Calculated properties

Within HSE, Rh_Mo in 3R-MoS₂ (remark: less sure for a partly filled d or f shell; a charge may not be stable) is found to have a transition level above valence band (-1/-2) of 1.15 eV and a transition level below conduction band (-1/-2) of 0.14 eV.

A Zn atom (bonded to 4 O; 3.44 Å from the defect) at an O vacancy with one H 2.4 Å away (charge -1; as H on metal; the missing O was bonded to 1 In and 2 Zn; the metals nearest to the vacant site are Zn at 1.5 Å, Zn at 1.6 Å, In at 2.4 Å, Zn at 2.8 Å and Zn at 2.9 Å) in amorphous InGaZnO_x (In/Ga/Zn molar ratio 5/1/6) was studied in HSE06 on r²SCAN geometries (remark: such values missed their lab check; a learned potential made the glass; it may ionize in a larger cell; metals trap two of the electrons, and in HSE06 such forms are almost never as stable as charge +1), where its quadrupole coupling C_Q of ⁶⁷Zn equals 26.7 MHz.

Within PBE0-D3(BJ)/SMD//B3LYP-D4, the aqueous cleavage of the Si-O bond of Si(CH3)2(OH)-OSiH3 (a cluster model of a low-k organosilicate) by HF2⁻ with NH4⁺ (3 further explicit waters, etchant at 1 mol/L, its parts already together, associative path) (remark: this method missed its lab check) is found to have a Gibbs energy barrier at 25 °C (largest rise from the reactants or any minimum reached first) of 75.2 kJ/mol and a log10 of the Eyring rate per bond in s⁻¹ (25 °C, 1 mol/L of preassociated etchant) of -0.4.

O-site F in amorphous In-Zn mixed oxide ([In]:[Zn] = 5:1) (O site, first coordination shell in the undefected structure: 2 Zn (1.86, 1.98 Å) + 1 In (2.04 Å)) was studied in DD-PBE0 (remark: a learned potential made the glass; not checked against measurements; one site in one model), where its Fermi level, counted upwards from the conduction band minimum, at which the ion takes two electrons and parts into a neutral O vacancy and a distant ion (charge +1) equals 0.12 eV.

The removal of one surface atom as IrF6(g) on Ir(100) + 10.2 F/nm² (adsorbed on the bare surface) (A = 1.18 nm² per surface cell) was studied in rev-vdW-DF2//r²SCAN+rVV10 (remark: not checked against measurements; an upper bound), where its removal energy (at the easiest site found, with any ligands taken from the surface) equals 5.36 eV.

Within ωB97M-V//r²SCAN+rVV10, the reaction Ca* + F* + HI(g) → CaI* + HF(g) at a top Ca atom (originally bonded to 7 F) on (111) facet of CaF₂ (A = 1.52 nm² per surface cell) (remark: not checked against measurements) is found to have a reaction energy of the ligand's uptake of -0.22 eV.

Within r²SCAN, an O atom (bonded to 1 In and 3 Zn; 3.06 Å from the defect) at an O vacancy holding two H (charge 0; as two H on metals; the missing O was bonded to 1 In and 3 Zn; nearest metals Zn at 1.9 Å, Zn at 2.0 Å, In at 2.1 Å, Zn at 2.7 Å and Zn at 2.9 Å) in amorphous indium zinc oxide with an atomic In:Zn ratio of 1:2 (remark: not checked against measurements; a learned potential made the glass; with the core hole its sign may differ) is found to have an initial-state O 1s binding-energy shift (relative to its element's mean in the defect-free film) of 0.12 eV and an initial-state O 1s binding-energy shift (relative to the same atom without the defect) of -0.30 eV.

Within HSE06 ΔSCF on r²SCAN+rVV10 geometries, a C atom (in C6H7; bonded to H and 2 C; one of 4 alike) of reacted Pt(MeCp)Me3 (split into C8H13Pt (on Si) and CH3 (on Si)) on bare Si(100), with buckled dimers (p(2×2)) (coverage 0.85 per nm²) (remark: not checked against measurements; other products may be lower; less sure, as electrons probably drifted into a level that the hole pulls down) is found to have a core-level C 1s binding-energy shift (relative to C bonded to H, 2 C and Pt in gaseous Pt(MeCp)Me3, a mean over 4 such atoms) of -0.77 eV.

Within harmonic transition-state theory on RPBE//rev-vdW-DF2, the reaction cyclo[CH(O)CH2CH2CHCHCH2CH2CH]* + O* → cyclo[C(O)CH2CH2CHCHCH2CH2CH]* + OH* on Pt(111) is found to have a log10 of the forward rate constant in s⁻¹ (200 °C, per site at unit coverages) of -1.2, a log10 of the forward rate constant in s⁻¹ (300 °C, per site at unit coverages) of 1.3, a log10 of the forward rate constant in s⁻¹ (400 °C, per site at unit coverages) of 3.1 and a log10 of the backward rate constant in s⁻¹ (300 °C, per site at unit coverages) of -8.3.

PH3 adsorbed on Al/Ru-terminated RuAl(110) was studied in optB88-vdW//rev-vdW-DF2 (remark: the same calculation in rev-vdW-DF2 missed its lab check on binding energies; some starts fell apart, so it may be short-lived), where its harmonic free energy of adsorption at 10 Pa (200 °C) equals -0.53 eV, its harmonic free energy of adsorption at 10 Pa (300 °C) equals -0.31 eV and its harmonic free energy of adsorption at 10 Pa (400 °C) equals -0.09 eV.

Within DLPNO-CCSD(T)/CBS//B3LYP-D4 plus ωB97M-V/SMD solvation, the aqueous oxidation of the Si-Si bond of Si(NH2)3-SiH3 (a cluster model of silicon-rich nitride) by HO2⁻ (explicit solvation by 3 extra waters, 1 molar etchant, oxidation in more than one elementary step) (remark: this method missed its lab check) is found to have a Gibbs energy of the reactant complex relative to the separated reactants (25 °C) of 20.7 kJ/mol, a Gibbs energy of the first transition state relative to the separated reactants (Si-O forms, 25 °C) of 40.3 kJ/mol, a Gibbs energy of the intermediate relative to the separated reactants (adduct, 25 °C) of 20.4 kJ/mol, a Gibbs energy of the second transition state relative to the separated reactants (Si-O forms, Si-Si breaks and O-O breaks, 25 °C) of 21.3 kJ/mol and a Gibbs energy of the product complex relative to the separated reactants (25 °C) of -551.8 kJ/mol.

Within HSE06 on r²SCAN+rVV10 geometries, a free-standing HfO₂ slab (parent phase: polar orthorhombic Pca21, orientation: (100), cation layers: 6) (polar axis along c, 1 HF adsorbed on each surface per 25 Å² cell) (remark: not checked against measurements; the bare film is only metastable) is found to have an energy change from the bare film (per HF taken up, negative if favorable) of -2.217 eV.

Au on Sn's site in rutile SnO2 (space group P42/mnm) (net spin 1 μB at charge 0 and 2 μB at charge -1) was studied in r²SCAN + one-dimensional multiphonon theory with HSE06 coupling (remark: the spin is unsure; one charge would lose its carrier to a band; depends on where the coupling is taken; such values missed their lab check badly, and real capture can be far faster), where its direct multiphonon capture cross-section at 300 K (electron capture at charge 0) equals 3.1e-20 cm².

Within LAK on r²SCAN geometries, an O atom (bonded to 2 Ga and 1 Zn; to 2 Ga and 2 Zn without the defect; 3.10 Å from the defect) at interstitial H (charge -1; as H on metal; nearest metals Zn at 1.7 Å, Ga at 1.7 Å, Ga at 3.2 Å, Ga at 3.3 Å and Ga at 3.4 Å) in amorphous Ga-Zn oxide (Ga:Zn = 2:1) (remark: such values missed their lab check; a learned potential made the glass; usually not the lowest form at this charge; includes a lasting rearrangement of the glass) is found to have a quadrupole coupling C_Q of ¹⁷O of 4.52 MHz.

P_Si-N_O in HfSiO₄ (space group No. 141) (ground-state structure at each charge state q) was studied in r²SCAN (remark: not checked against measurements), where its relaxation volume (charge 0) equals -0.6 Å³, its slope of the formation energy with tensile biaxial strain in the (001) plane (charge 0) equals -20 meV/%, its slope of the formation energy with tensile strain under uniaxial stress along [100] (charge 0, minimum over orientations) equals -12 meV/% and its slope of the formation energy with tensile strain under uniaxial stress along [100] (charge 0, maximum over orientations) equals -7 meV/%.

The reaction Fe* + 3 F* + Al(CH3)3(g) → Fe vacancy + FeF2(CH3)(g) + AlF(CH3)2(g) at a top Fe atom (originally bonded to 5 F) on 5-coordinated surface site of FeF₃ (01-12) (A = 1.33 nm² per surface cell) was studied in ωB97M-V//r²SCAN+rVV10 (remark: r2SCAN+rVV10 missed its lab check on which materials etch), where its overall reaction energy per atom removed equals 3.90 eV.